Simulation summary

Crystal & Symmetry & Case & measured & Functional & Remark & Result \\
\hline
GaBP2 & R3m & - & - & r2SCAN & - & formation energy -0.23 eV/atom \\
intermetallic BaRh$_{3}$Al$_{2}$ & P6/mmm & constrained to the BaRh$_{3}$Sn$_{2}$ lattice & - & LDA & doubtful: the k-mesh, or the interpolation on it, may be too coarse & density of states within about 0.2 eV of the Fermi level 0.565 states/eV per atom \\
intermetallic YZrLi$_{2}$ & Fm$\bar{3}$m & constrained to the YZrZn$_{2}$ lattice & - & WC & doubtful & mean Fermi velocity 2.428 10⁵ m/s \\
Sr$_{3}$SSe$_{2}$ & P$\bar{3}$m1 & - & - & HSE06 & - & mean electron effective mass 0.39 m_e \\
TaCuPtPd & I-4m2 & - & - & SevenNet-0 (machine-learned potential) & - & bulk modulus 223 GPa \\
RaSr$_{2}$Se$_{3}$ (radium strontium selenide) & P$\bar{3}$m1 & (11$\bar{2}$0) in-plane biaxial strain of +2% & - & r2SCAN+D3(BJ)-ATM & - & lowest optical phonon at the zone centre (negative if imaginary) 54.60 cm⁻¹; mean electronic relative permittivity 4.695; long-wavelength refractive index (mean over directions) 2.167 \\
CrMo2Pd6Zn3 & Cmmm & - & - & r2SCAN & not the ground state & lowest optical phonon at the zone centre (negative if imaginary) 90.23 cm⁻¹ \\
La3Bi6Sb2As & C2/m & - & - & PBEsol & - & density 9.640 g/cm³; mean distance to the nearest neighbour 3.257 Å; lattice constant a 12.29 Å; lattice constant b 6.651 Å; lattice constant c 8.416 Å; β of the conventional cell 95.28 ° \\
KYIn$_{2}$I$_{3}$Cl$_{3}$ & P1 & - & - & r2SCAN & doubtful & hole mass (harmonic mean over directions) 1.018 m_e \\
CaAlGa$_{3}$O$_{7}$ (calcium aluminum gallium oxide) & P1 & under uniaxial strain of +2% in the [010] direction & - & HSE06 & without LO-TO splitting & highest zone-center phonon frequency 878 cm-1 \\
TiPtGe (titanium platinum germanide) & P6$_{3}$mc & - & - & LDA & - & formation energy -0.82 eV/atom \\
2H-AgAlO$_{2}$ & - & - & - & QSGW & - & computed smallest direct gap 5.140 eV \\
SrCd2O3 & Immm & - & - & LDA & - & formation energy -1.83 eV/atom \\
AgCd$_{2}$InO$_{4}$ (silver cadmium indium oxide) & I$\bar{4}$2m & constrained to the AgZn$_{2}$InO$_{4}$ lattice & - & HISS & - & computed smallest direct gap 1.373 eV \\
Na2Li2SSe & P4mm & - & - & PBEsol & doubtful & hole mass (harmonic mean over directions) 0.648 m_e \\
LaYRu2Si2 & P4mm & - & - & PBEsol & - & elastic constant C33 105.6 GPa; elastic constant C44 32.64 GPa; Drude plasma energy (mean over directions) 2.903 eV; Drude plasma energy (in the basal plane) 2.623 eV; Drude plasma energy (along c) 3.396 eV; resistivity times mean free path, ρλ (mean over directions) 18.03 10⁻¹⁶ Ω m² \\
V2ReCuAs2 & Imma & - & - & r2SCAN & - & volume 14.5 Å³/atom \\
Li$_{3}$Cl$_{2}$At & Imm2 & (001)-plane biaxial strain: +2.4%, cell clamped out of plane & - & r2SCAN & - & static dielectric constant 5.8 \\
BN & P$\bar{6}$m2 & under uniaxial strain of -4.5% in the [1$\bar{1}$00] direction & - & rVV10 & - & energy relative to the unstrained cell 49.84 meV/atom; uniaxial stress, positive in tension -39.68 GPa \\
CaZnO$_{2}$ (calcium zinc oxide) & P4/mmm & - & - & OFR2 & - & volume 12.1 Å³/atom \\
ScSI & R$\bar{3}$m & - & - & optB88-vdW & - & mean electron effective mass 2.16 m_e \\
InTi$_{2}$C (indium titanium carbide) & R3m & constrained to the MgTi$_{2}$C lattice & - & PET-OMat-S (machine-learned potential) & - & lowest optical phonon at the zone centre (negative if imaginary) 71.70 cm⁻¹ \\
BeZn$_{3}$Te$_{4}$ (beryllium zinc telluride) & P$\bar{4}$m2 & - & - & PET-OMAD-S (machine-learned potential) & - & mean lattice thermal conductivity at 300 K 14.28 W/(m K); lattice thermal conductivity across the c axis at 300 K 15.48 W/(m K); lattice thermal conductivity along the c axis at 300 K 11.87 W/(m K); mean lattice thermal conductivity at 300 K with a single isotope of each element 14.88 W/(m K) \\
L12 Pt$_{3}$In & Pm$\bar{3}$m & - & - & HSE06 & - & lowest optical phonon at the zone centre (negative if imaginary) 105.0 cm⁻¹ \\
CsZnCdBO$_{3}$Cl$_{2}$ & R3 & - & - & MS1 & - & volume 25.5 Å³/atom \\
Ba$_{3}$MoO$_{6}$ (barium molybdenum oxide) & C2/m & - & - & r2SCAN & - & formation energy -2.84 eV/atom \\
CdYAsSe & R3m & - & - & r2SCAN & - & lattice constant a 4.472 Å; lattice constant c 21.84 Å; density 4.679 g/cm³; mean distance to the nearest neighbour 2.678 Å \\
SrLaPd$_{4}$As$_{4}$ (strontium lanthanum palladium arsenide) & Cmmm & - & - & r2SCAN & - & formation energy -0.92 eV/atom \\
Mg$_{5}$SeTe$_{4}$ & I$\bar{4}$m2 & (001)-plane biaxial strain: -3%, cell clamped out of plane & - & r2SCAN & - & lowest optical phonon at the zone centre (negative if imaginary) 37.00 cm⁻¹; mean electronic relative permittivity 4.896; long-wavelength refractive index (mean over directions) 2.213; birefringence (extraordinary less ordinary index) 0.012 \\
FeB-type MnB & Pnma & - & saturation moment per atom = 0.915 μB (FeB type) & optB88-vdW & - & net magnetic moment 0.91 μB/atom \\
YInSe2 & R-3m & - & - & r2SCAN & - & volume 28.6 Å³/atom \\
Nb$_{3}$SeTe$_{8}$ & C2/m & - & - & rVV10 & - & bulk modulus 37 GPa \\